Simulation summary

1. monoclinic RbSbO₂ in C2/c: r²SCAN a-axis lattice constant 8.001 Å, b-axis lattice constant 9.020 Å, unit-cell parameter c 5.596 Å, crystal density 4.709 g/cc, nearest-neighbor distance averaged over all atoms 2.184 Å, β (conventional cell) 123.3 deg
2. cubic ordered PdIn₀.₅Ga₀.₅ in Fm-3m, in the Pd₂InAl lattice: SCAN D(E) averaged from about 0.2 eV below to about 0.2 eV above EF 0.359 states/eV per atom, Fermi velocity averaged over the Fermi surface 9.501 10⁵ m/s
3. monoclinic Ta₁₀ZrV intermetallic in C2/m: PET-OMat-S (machine-learned potential) heat of formation 0.1 eV per atom
4. InGa2AlAs4 in R3m: LDA (remark: without LO-TO splitting) top zone-centre optical mode 368 1/cm
5. monoclinic CoWMo₆ intermetallic in C2/m: EAM (force field) (remark: not the ground state) G_VRH 112.2 GPa, Young's modulus E in the Hill approximation 291.0 GPa, maximum zone-centre vibrational frequency of the computational cell 288.0 1/cm, polycrystalline Poisson's ratio ν (Hill average) 0.297, longitudinal sound speed in the polycrystalline material 5.931 km s⁻¹, polycrystalline transverse sound velocity 3.188 km s⁻¹
6. tetragonal ordered Ba₀.₅Ca₀.₅AgTeF in P4mm, at 1 GPa: PBEsol (remark: without LO-TO splitting) top zone-centre optical mode 257 1/cm
7. orthorhombic lanthanum gold sulfide (LaAuS₂) in Pmma: HSE06 volume per atom 25 Å³ per atom
8. tetragonal WIr₂In intermetallic in P4/mmm: PET-MAD-S 1.6 (machine-learned potential) G_VRH 99.25 GPa, Young's modulus E in the Hill approximation 258.1 GPa, elastic stiffness coefficient c11 401.0 GPa, elastic stiffness coefficient c12 127.7 GPa, elastic stiffness coefficient c13 127.1 GPa, elastic stiffness coefficient c33 373.6 GPa
9. orthorhombic potassium strontium iodide (KSrI₃) in Cmcm, at 4 GPa: sX-LDA computed minimum direct band gap 4.261 eV
10. orthorhombic cesium rubidium silver antimonide (CsRbAgSb) in Ama2, +3% biaxial (001) strain at constant perpendicular cell length: HSE06 computed band gap 1.5 eV
11. tetragonal AuNi₂Zn intermetallic in I-4m2: WC volume per atom 13 Å³ per atom
12. tetragonal beryllium gold vanadium oxide (BeAuVO₄) in I-4, in the BeAgVO₄ lattice: PBEsol computed band gap 0.9 eV
13. tetragonal zirconium zinc silicide (Zr₂ZnSi) in P4/mmm: MACE-MPA-0 (machine-learned potential) G_VRH 20.46 GPa, Young's modulus E in the Hill approximation 57.69 GPa, elastic stiffness coefficient c11 125.5 GPa, elastic stiffness coefficient c12 92.05 GPa, elastic stiffness coefficient c13 91.64 GPa, elastic stiffness coefficient c33 170.9 GPa
14. monoclinic Zr₂Nb₂CN in P2/m: PBEsol crystal density 7.370 g/cc, nearest-neighbor distance averaged over all atoms 2.186 Å, a-axis lattice constant 5.117 Å, b-axis lattice constant 3.224 Å, unit-cell parameter c 5.424 Å, β (conventional cell) 96.99 deg
15. rhombohedral aluminum vanadium chloride (AlVCl₆) in R-3: r²SCAN heat of formation -1.6 eV per atom
16. cubic CrIn₄ intermetallic in Im-3m: AM05 computed band gap 0.0 eV